Simulation summary

According to harmonic transition-state theory on r²SCAN+rVV10//rev-vdW-DF2, the reaction Ru(dmbd)(CO)3* → Ru(dmbd)(CO)2* + CO* on Ru(10-15) (dmbd: 2,3-dimethylbutadiene) (remark: the same calculation in rev-vdW-DF2 missed its lab check on barriers; it probably has a faster way to split) has a log10 of the forward rate constant in s⁻¹ (200 °C) of 9.0, a log10 of the forward rate constant in s⁻¹ (300 °C) of 9.8, a log10 of the forward rate constant in s⁻¹ (400 °C) of 10.3 and a log10 of the reaction probability per collision from the gas (300 °C) of 0.0.

According to harmonic transition-state theory on r²SCAN+rVV10//rev-vdW-DF2, the reaction MoOCl4* → MoOCl3* + Cl* on Mo(110) precovered with 10.7 NH per nm² (1.12 nm² cell) (remark: the same calculation in rev-vdW-DF2 missed its lab check on clean surfaces' barriers; the layer rearranges into a higher form than its reference, and a lower one may exist; may be too fast, as any rise to the separated fragments isn't counted) has a log10 of the forward rate constant in s⁻¹ (200 °C) of 7.8, a log10 of the forward rate constant in s⁻¹ (300 °C) of 8.6, a log10 of the forward rate constant in s⁻¹ (400 °C) of 9.2 and a log10 of the reaction probability per collision from the gas (300 °C, if the layer doesn't block it) of 0.0.